Relaxed structures from a DFT study of these cases:
- H in place of one Mo atom in the top plane of the Mo(110) surface; H sits at the side of the vacancy
- H in place of one Mo atom 2.1 Å below the Mo(110) surface; H sits at the side of the vacancy
- H in place of one Mo atom 4.4 Å below the Mo(110) surface; H sits at the side of the vacancy

They can include metastable forms, forms that only their symmetry keeps from distorting, and reference structures, such as a clean host or a free molecule. Many lattices were held, and may come from another functional. Learned potentials proposed many of the starting structures, and made any amorphous part.

A slab (1 H and 47 Mo atoms), relaxed in rev-vdW-DF2 with the first 16 atoms held:
48
Lattice="7.7127 0 0 -2.5709 7.2716 0 0 0 24.6" pbc="T T F"
Mo 0 0 5.5
Mo 2.571 0.909 5.5
Mo 5.142 1.818 5.5
Mo 0 2.727 5.5
Mo 2.571 3.636 5.5
Mo 5.142 4.545 5.5
Mo 0 5.454 5.5
Mo 2.571 6.363 5.5
Mo 3.856 0 7.727
Mo 6.427 0.909 7.727
Mo 1.286 1.818 7.727
Mo 3.856 2.727 7.727
Mo -1.286 3.636 7.727
Mo 1.286 4.545 7.727
Mo 3.856 5.454 7.727
Mo -1.286 6.363 7.727
Mo -0.001 2.727 9.948
Mo 2.568 0.911 9.951
Mo 5.142 1.817 9.967
Mo 2.573 3.638 9.955
Mo 5.14 4.547 9.957
Mo 0.002 5.454 9.968
Mo 2.569 6.362 9.96
Mo 5.141 7.269 9.954
Mo 6.427 0.911 12.182
Mo 1.29 1.814 12.175
Mo 3.855 2.727 12.179
Mo 6.418 3.639 12.189
Mo 1.289 4.543 12.186
Mo 3.86 5.454 12.193
Mo -1.288 6.362 12.179
Mo 1.294 7.262 12.195
Mo 2.558 0.929 14.384
Mo 5.131 1.814 14.438
Mo -0.003 2.724 14.399
Mo 2.585 3.662 14.426
Mo 5.143 4.542 14.436
Mo 0.003 5.458 14.443
Mo 5.123 7.247 14.417
Mo 2.573 6.36 14.451
Mo 6.485 0.967 16.513
Mo 1.316 1.82 16.528
Mo 3.826 2.668 16.516
Mo -1.236 3.597 16.516
Mo 1.242 4.532 16.539
Mo -1.276 6.379 16.48
Mo 3.864 0.012 16.563
H 1.747 5.904 17.777

A slab (1 H and 47 Mo atoms), relaxed in rev-vdW-DF2 with the first 16 atoms held:
48
Lattice="7.7127 0 0 -2.5709 7.2716 0 0 0 24.6" pbc="T T F"
Mo 0 0 5.5
Mo 2.571 0.909 5.5
Mo 5.142 1.818 5.5
Mo 0 2.727 5.5
Mo 2.571 3.636 5.5
Mo 5.142 4.545 5.5
Mo 0 5.454 5.5
Mo 2.571 6.363 5.5
Mo 3.856 0 7.727
Mo 6.427 0.909 7.727
Mo 1.286 1.818 7.727
Mo 3.856 2.727 7.727
Mo -1.286 3.636 7.727
Mo 1.286 4.545 7.727
Mo 3.856 5.454 7.727
Mo -1.286 6.363 7.727
Mo 0.002 2.726 9.95
Mo 2.57 0.91 9.95
Mo 5.142 1.817 9.966
Mo 2.573 3.639 9.954
Mo 5.141 4.546 9.961
Mo 0 5.453 9.966
Mo 2.573 6.362 9.961
Mo 5.14 7.268 9.953
Mo 6.43 0.912 12.185
Mo 1.287 1.82 12.17
Mo 3.853 2.723 12.185
Mo 6.417 3.641 12.194
Mo 1.283 4.54 12.185
Mo 3.854 5.451 12.191
Mo -1.283 6.365 12.185
Mo 1.294 7.264 12.194
Mo 2.565 0.913 14.415
Mo 5.146 1.814 14.418
Mo 0.006 2.722 14.416
Mo 2.591 3.663 14.427
Mo 5.136 4.544 14.435
Mo -0.005 5.456 14.418
Mo 2.572 6.357 14.435
Mo 5.121 7.243 14.415
Mo 3.804 0.025 16.522
Mo 6.43 0.95 16.51
Mo 1.268 1.793 16.549
Mo 3.873 2.686 16.536
Mo -1.244 3.594 16.522
Mo 1.242 4.547 16.536
Mo -1.248 6.379 16.51
H 2.225 3.147 17.613

A slab (1 H and 47 Mo atoms), relaxed in rev-vdW-DF2 with the first 16 atoms held:
48
Lattice="7.7127 0 0 -2.5709 7.2716 0 0 0 24.6" pbc="T T F"
Mo 0 0 5.5
Mo 2.571 0.909 5.5
Mo 5.142 1.818 5.5
Mo 0 2.727 5.5
Mo 2.571 3.636 5.5
Mo 5.142 4.545 5.5
Mo 0 5.454 5.5
Mo 2.571 6.363 5.5
Mo 3.856 0 7.727
Mo 6.427 0.909 7.727
Mo 1.286 1.818 7.727
Mo 3.856 2.727 7.727
Mo -1.286 3.636 7.727
Mo 1.286 4.545 7.727
Mo 3.856 5.454 7.727
Mo -1.286 6.363 7.727
Mo 2.571 0.912 9.95
Mo 5.142 1.817 9.967
Mo 0.003 2.728 9.95
Mo 2.573 3.638 9.951
Mo 5.138 4.543 9.96
Mo -0.001 5.454 9.967
Mo 2.571 6.359 9.961
Mo 5.14 7.269 9.957
Mo 6.428 0.911 12.176
Mo 1.284 1.815 12.174
Mo 3.851 2.723 12.189
Mo 6.416 3.642 12.194
Mo 1.284 4.539 12.189
Mo 3.856 5.454 12.19
Mo -1.283 6.364 12.175
Mo 1.295 7.263 12.195
Mo 2.566 0.903 14.414
Mo 5.146 1.815 14.421
Mo -0.003 2.721 14.413
Mo 2.591 3.664 14.428
Mo 5.143 4.55 14.426
Mo -0.005 5.456 14.42
Mo 2.575 6.366 14.427
Mo 5.124 7.247 14.424
Mo 3.816 0.03 16.508
Mo 1.3 1.84 16.512
Mo 3.912 2.68 16.497
Mo -1.244 3.608 16.508
Mo 1.223 4.582 16.497
Mo 6.495 0.881 16.567
Mo -1.336 6.416 16.567
H 4.698 6.645 17.423

A slab (1 H and 47 Mo atoms), relaxed in rev-vdW-DF2 with the first 16 atoms held:
48
Lattice="7.7127 0 0 -2.5709 7.2716 0 0 0 24.6" pbc="T T F"
Mo 0 0 5.5
Mo 2.571 0.909 5.5
Mo 5.142 1.818 5.5
Mo 0 2.727 5.5
Mo 2.571 3.636 5.5
Mo 5.142 4.545 5.5
Mo 0 5.454 5.5
Mo 2.571 6.363 5.5
Mo 3.856 0 7.727
Mo 6.427 0.909 7.727
Mo 1.286 1.818 7.727
Mo 3.856 2.727 7.727
Mo -1.286 3.636 7.727
Mo 1.286 4.545 7.727
Mo 3.856 5.454 7.727
Mo -1.286 6.363 7.727
Mo 7.709 0 9.954
Mo 2.57 0.908 9.954
Mo 5.148 1.817 9.951
Mo 0.007 2.721 9.971
Mo 2.568 3.641 9.951
Mo 5.143 4.546 9.96
Mo 0.001 5.45 9.954
Mo 2.563 6.367 9.971
Mo 6.429 0.906 12.182
Mo 1.285 1.807 12.186
Mo 3.854 2.724 12.17
Mo -1.286 3.636 12.169
Mo 1.282 4.546 12.182
Mo 3.857 5.453 12.169
Mo -1.28 6.37 12.191
Mo 1.275 7.268 12.186
H 3.063 1.612 13.495
Mo 0.024 0 14.407
Mo 5.116 1.806 14.41
Mo -0.012 2.725 14.402
Mo 2.569 3.607 14.41
Mo 5.137 4.539 14.4
Mo -0.008 5.477 14.408
Mo 2.573 6.351 14.401
Mo -1.254 6.407 16.445
Mo 6.418 0.907 16.515
Mo 1.243 1.84 16.49
Mo 3.814 2.667 16.467
Mo 6.416 3.629 16.521
Mo 1.287 4.536 16.514
Mo 3.853 5.442 16.521
Mo 1.32 7.24 16.49

A slab (1 H and 47 Mo atoms), relaxed in rev-vdW-DF2 with the first 16 atoms held:
48
Lattice="7.7127 0 0 -2.5709 7.2716 0 0 0 24.6" pbc="T T F"
Mo 0 0 5.5
Mo 2.571 0.909 5.5
Mo 5.142 1.818 5.5
Mo 0 2.727 5.5
Mo 2.571 3.636 5.5
Mo 5.142 4.545 5.5
Mo 0 5.454 5.5
Mo 2.571 6.363 5.5
Mo 3.856 0 7.727
Mo 6.427 0.909 7.727
Mo 1.286 1.818 7.727
Mo 3.856 2.727 7.727
Mo -1.286 3.636 7.727
Mo 1.286 4.545 7.727
Mo 3.856 5.454 7.727
Mo -1.286 6.363 7.727
Mo 7.709 0.001 9.952
Mo 2.57 0.91 9.96
Mo 5.147 1.818 9.953
Mo 0.007 2.722 9.968
Mo 2.569 3.639 9.952
Mo 5.142 4.545 9.958
Mo 0.002 5.449 9.953
Mo 2.562 6.369 9.967
Mo 3.851 0.004 12.179
Mo 6.429 0.911 12.175
Mo 1.295 1.811 12.19
Mo 3.842 2.715 12.185
Mo 6.424 3.638 12.165
Mo 1.284 4.543 12.175
Mo 3.859 5.452 12.162
Mo -1.279 6.38 12.184
Mo 0.021 0.006 14.396
Mo 5.124 1.831 14.402
Mo -0.006 2.731 14.392
Mo 2.572 3.614 14.396
Mo 5.134 4.55 14.391
Mo -0.019 5.466 14.402
Mo 2.59 6.349 14.396
H 3.576 0.196 14.556
Mo 6.421 0.924 16.507
Mo 1.242 1.848 16.476
Mo 3.817 2.706 16.453
Mo 6.421 3.64 16.533
Mo 1.269 4.546 16.507
Mo 3.85 5.458 16.522
Mo -1.279 6.406 16.454
Mo 1.3 7.261 16.487

A slab (1 H and 47 Mo atoms), relaxed in rev-vdW-DF2 with the first 16 atoms held:
48
Lattice="7.7127 0 0 -2.5709 7.2716 0 0 0 24.6" pbc="T T F"
Mo 0 0 5.5
Mo 2.571 0.909 5.5
Mo 5.142 1.818 5.5
Mo 0 2.727 5.5
Mo 2.571 3.636 5.5
Mo 5.142 4.545 5.5
Mo 0 5.454 5.5
Mo 2.571 6.363 5.5
Mo 3.856 0 7.727
Mo 6.427 0.909 7.727
Mo 1.286 1.818 7.727
Mo 3.856 2.727 7.727
Mo -1.286 3.636 7.727
Mo 1.286 4.545 7.727
Mo 3.856 5.454 7.727
Mo -1.286 6.363 7.727
Mo 7.709 0.001 9.953
Mo 2.572 0.91 9.958
Mo 5.146 1.818 9.953
Mo 0.008 2.722 9.967
Mo 2.57 3.639 9.953
Mo 5.142 4.546 9.96
Mo 0.002 5.45 9.953
Mo 2.564 6.368 9.967
Mo 3.848 0.009 12.187
Mo 6.428 0.911 12.176
Mo 1.297 1.813 12.187
Mo 3.843 2.708 12.187
Mo 6.426 3.638 12.163
Mo 1.287 4.546 12.176
Mo 3.859 5.453 12.163
Mo -1.271 6.383 12.183
Mo 0.026 0.005 14.397
Mo 5.113 1.821 14.403
Mo -0.006 2.728 14.384
Mo 2.584 3.61 14.403
Mo 5.148 4.553 14.376
Mo -0.004 5.48 14.397
Mo 2.574 6.358 14.384
Mo -1.276 6.376 16.437
Mo 6.428 0.917 16.501
Mo 1.22 1.848 16.504
Mo 3.859 2.731 16.461
Mo -1.275 3.621 16.518
Mo 1.292 4.548 16.501
Mo 3.839 5.458 16.518
Mo 1.336 7.22 16.504
H 2.903 1.379 17.472

A slab (1 H and 47 Mo atoms), relaxed in rev-vdW-DF2 with the first 16 atoms held:
48
Lattice="7.7127 0 0 -2.5709 7.2716 0 0 0 24.6" pbc="T T F"
Mo 0 0 5.5
Mo 2.571 0.909 5.5
Mo 5.142 1.818 5.5
Mo 0 2.727 5.5
Mo 2.571 3.636 5.5
Mo 5.142 4.545 5.5
Mo 0 5.454 5.5
Mo 2.571 6.363 5.5
Mo 3.856 0 7.727
Mo 6.427 0.909 7.727
Mo 1.286 1.818 7.727
Mo 3.856 2.727 7.727
Mo -1.286 3.636 7.727
Mo 1.286 4.545 7.727
Mo 3.856 5.454 7.727
Mo -1.286 6.363 7.727
Mo -0.003 2.729 9.937
Mo 5.149 4.54 9.933
Mo 2.571 6.363 9.95
Mo 0.005 0.003 9.952
Mo 2.571 0.909 9.959
Mo 5.122 1.798 9.965
Mo 2.57 3.631 9.953
Mo 0.012 5.479 9.966
Mo 1.276 1.825 12.15
Mo 3.862 2.696 12.15
Mo 6.425 3.637 12.146
Mo 3.885 5.433 12.15
Mo -1.255 6.368 12.15
H 2.339 6.557 12.07
Mo 6.409 0.911 12.151
Mo 1.277 4.56 12.151
Mo 2.572 0.908 14.349
Mo 5.132 1.808 14.352
Mo -0.006 2.731 14.385
Mo 2.573 3.632 14.365
Mo 5.151 4.539 14.386
Mo 0.006 5.466 14.351
Mo 2.575 6.36 14.36
Mo -2.566 7.271 14.365
Mo 3.852 0.003 16.478
Mo 6.425 0.9 16.487
Mo 1.314 1.798 16.475
Mo 3.849 2.72 16.491
Mo 6.426 3.637 16.481
Mo 1.294 4.551 16.486
Mo 3.822 5.479 16.479
Mo -1.281 6.371 16.491

A slab (1 H and 47 Mo atoms), relaxed in rev-vdW-DF2 with the first 16 atoms held:
48
Lattice="7.7127 0 0 -2.5709 7.2716 0 0 0 24.6" pbc="T T F"
Mo 0 0 5.5
Mo 2.571 0.909 5.5
Mo 5.142 1.818 5.5
Mo 0 2.727 5.5
Mo 2.571 3.636 5.5
Mo 5.142 4.545 5.5
Mo 0 5.454 5.5
Mo 2.571 6.363 5.5
Mo 3.856 0 7.727
Mo 6.427 0.909 7.727
Mo 1.286 1.818 7.727
Mo 3.856 2.727 7.727
Mo -1.286 3.636 7.727
Mo 1.286 4.545 7.727
Mo 3.856 5.454 7.727
Mo -1.286 6.363 7.727
Mo -0.009 2.728 9.935
Mo 5.146 4.537 9.935
Mo 0.001 0.001 9.953
Mo 2.57 0.912 9.955
Mo 5.124 1.793 9.971
Mo 2.572 3.637 9.953
Mo 0.017 5.478 9.956
Mo 2.574 6.362 9.955
Mo 1.276 1.825 12.145
Mo 6.423 3.63 12.147
Mo 1.286 4.56 12.143
Mo 3.866 5.447 12.145
Mo -1.271 6.368 12.143
Mo 6.401 0.9 12.153
Mo 3.857 2.699 12.153
H 0.691 6.43 12.861
Mo 7.71 0.001 14.366
Mo 2.562 0.917 14.364
Mo 5.132 1.804 14.352
Mo -0.011 2.729 14.388
Mo 2.573 3.633 14.366
Mo 5.148 4.535 14.388
Mo 0.006 5.462 14.364
Mo 2.581 6.357 14.364
Mo 6.419 0.898 16.498
Mo 1.318 1.8 16.477
Mo 3.849 2.715 16.498
Mo 6.426 3.634 16.481
Mo 1.291 4.547 16.499
Mo 3.829 5.479 16.477
Mo -1.285 6.369 16.499
Mo 1.285 7.271 16.488
